Task: estimate the HSE06 ΔSCF on r2SCAN+rVV10 geometries result for a surface Cl atom (bonded to Si, and to Hf of the adsorbate; 0.1 Å below the adsorbate-free surface's top heavy atom; one of 2 alike) beside intact adsorbed HfF4 on silicon (100) surface in the 2×1 reconstruction with one chlorine atom bonded to each dimer atom (areal coverage of 0.85 per square nanometer) (remark: its lab check passed, but had no case like this; at best metastable, as a reacted form is lower).
Answer: Cl 2p3/2 core-electron binding energy (CEBE) from the adsorbate-free substrate's vacuum level on a scale anchored to one measured line 205.05 eV